{"formula": "clean InAs(001)-(2×4)β2", "case": "reaction In(CH3)3(g) → In(CH3)2* + CH3* (dissociative adsorption) at the two atoms of one dimer (bare As and bare As), top-layer dimer, 2.96 nm² cell", "xc": "r2SCAN+rVV10", "d_In-As (new bond, final state) [Å]": 2.68, "d_C-As (new bond, final state) [Å]": 1.98}